Simulation summary

Calculations on La_Hf-Ta_Hf in monoclinic hafnium(IV) oxide [P2₁/c] (charge +1, spin 1/2, about C1 symmetry, nucleus: O with 2 Hf at 2.04 to 2.09 Å, 1 O at 2.09 Å and 1 La at 2.35 Å, with the most spin) with r2SCAN on HSE06 geometries yield an e²qQ/h for ¹⁷O of -7.09 MHz and a net spin within the atom's Voronoi cell of 0.449 electrons.